First-principles data

At the r²SCAN level, Ca3Ba2Na in P63/mmc, No. 194 shows a calculated density of 2.24 g cm⁻³ and an E_coh of 1.87 eV per atom.